Calculated properties

Calculations on a N_O center in C-type Sc₂O₃ (net spin 1 μB at charge +4 and 2 μB at charge +3, in a metastable form at charge +3) with hybrid DFT (HSE06) (remark: it has rearranged away from the named sites; one charge is never the lowest (negative U)) yield a mass-weighted structural difference ΔQ = (Σ mi ΔR_i²)^½ between charge states +4 and +3 of 2.26 amu^½ Å and a largest single-atom relaxation between charge states +4 and +3 of 0.17 angstrom.
Calculations on the reaction HCOOH* → HCO* + OH* on Ir(211) precovered with 9.1 CO per nm² (1.09 nm² cell) with harmonic transition-state theory on r²SCAN+rVV10//rev-vdW-DF2 (remark: the same calculation in rev-vdW-DF2 missed its lab check on clean surfaces' barriers) yield a log10(k1/s⁻¹), forward step, T = 200 °C of 0.2, a log10(k1/s⁻¹), forward step, T = 300 °C of 2.5, a log10(k1/s⁻¹), forward step, T = 400 °C of 4.1, a log10 of the reverse rate coefficient in s⁻¹ per surface site at 300 °C, for unit coverages of the reacting species of 6.1 and a log10 γ (reaction probability per gas-phase collision with the surface, no blocking by the layer, 300 °C) of -7.8.
With LAK on r²SCAN geometries, we obtain for an O atom (bonded to 1 In and 2 Ga; 3.94 Å from the defect) at interstitial H (charge -1; as a hydroxyl; nearest metals Ga at 2.4 Å, In at 2.5 Å, Ga at 2.7 Å, Zn at 2.7 Å and In at 2.7 Å) in non-crystalline In–Ga–Zn oxide with [In]:[Ga]:[Zn] = 2:1:1 (remark: such values missed their lab check; a learned potential made the glass; metals trap two of the electrons, and in HSE06 such forms are almost never as stable as charge +1; includes a lasting rearrangement of the glass) a ¹⁷O C_Q of 5.92 MHz.
Calculations on layered hexagonal (held flat) GaN with Sr on 12.5% of the cation sites and Zr on 12.5% of the cation sites (stress-free, one quasi-random Ga36Sr6Zr6N48 cell) with r²SCAN+rVV10 (remark: not checked against measurements) yield a relative energy with respect to the wurtzite phase of 325.9 meV per formula unit.
Calculations on the reaction Al(acnac)2* + F* + Hacnac(g) → Al(acnac)3* + HF(g) (acnac = 4-iminopent-2-en-2-olate) at a top Al atom (originally bonded to 3 O and 3 F) on fluorinated α-phase Al₂O₃(0001) with 15.3 F per square nanometre (1.37 nm² cell) with HSE06-D3(BJ)//r²SCAN+rVV10 (remark: not checked against measurements; a state may be metastable; crowded by its periodic images) yield a ΔE_rxn for the ligand-uptake step of 0.84 eV.
With DFT (r2SCAN), we obtain for S-doped InSb (F-43m, 9.0×10²⁰ cm⁻³, 6.25% of Sb sites substituted) (periodic array of neutral dopants, at the undoped r2SCAN+rVV10 lattice, no spin-orbit coupling) (remark: the same calculation in HSE06 missed its lab check; the doped cell's gap is inverted) a theoretical change in Eg with doping (host-like valence edge to host-like conduction edge) of -0.217 eV.
With r²SCAN+rVV10, we obtain for zinc blende GaN with Li on 2.08% of the cation sites and Hf on 4.17% of the cation sites (stress-free, one quasi-random Ga45Hf2LiN48 cell) (remark: not checked against measurements) a lattice constant a of 4.510 angstrom.
Calculations on Nd-doped polar orthorhombic ZrO₂ (Pca2₁) with Nd on 6.25% of cation sites and charge-compensating vacancies on 1.56% of O sites ((111) film at -2% biaxial strain, one quasi-random Zr30Nd2O63 cell, single domain, axis 1 the long one and 3 along the polarization as counted from fluorite) with DFT-PBEsol (remark: not checked against measurements) yield a piezoelectric modulus e31 of -0.55 C/m2, a piezoelectric modulus e32 of -1.87 C/m2, a piezoelectric modulus e15 of 0.19 C/m2 and a piezoelectric modulus e24 of 0.79 C/m2.
With DFT-PBEsol, we obtain for the band of the umbrella of CH3 bonded to N (mixed with the antisymmetric deformation of CH3 bonded to N; 2 modes per cell) at the reacting site before the step NMe2* → MeN=CH2* + H* (earlier: NMe2 is adsorbed alone) on Ru(0001) with no preadsorbed species (1.0 nm² cell) (remark: not checked against measurements) an IR band intensity per simulation cell (electric field along the surface normal) of 6.2 km/mol.
With r²SCAN+rVV10, we obtain for a C atom (bonded to 3 H and C; one of 4 alike) of intact adsorbed Zr(NEtMe)4 on bare Mo(110) (coverage 0.65 per nm²) a carbon–hydrogen bond length of 1.09 angstrom, a d_C-C of 1.53 angstrom and a Δz above the uppermost heavy atom of the adsorbate-free surface of 4.3 angstrom.
Calculations on a Zn_Al center in tetragonal ordered AlSb₀.₅As₀.₅ (P4̄m2) (an ordered alloy) with hybrid DFT (HSE06) (remark: this charge state isn't settled) yield a shortest Zn–As bond length, q = +1 of 2.44 angstrom and a magnitude of the Zn displacement from its lattice site for defect charge +1 of 0.20 angstrom.
With hybrid DFT (HSE06), we obtain for an Agᵢ center in GaN (charge +2, spin 1/2, about Cs symmetry, nucleus: Ga with 4 N at 1.88 to 2.03 Å and 1 Ag at 2.53 Å, 4.24 Å from the atom with the most spin, mean of 2 alike) (remark: the isotropic part lacks core polarization) a principal value of A(⁶⁹Ga) closest to zero of -7.95 MHz, a ⁶⁹Ga A-tensor eigenvalue of intermediate magnitude of -9.78 MHz and a ⁶⁹Ga principal hyperfine coupling constant (largest in magnitude) of -9.97 MHz.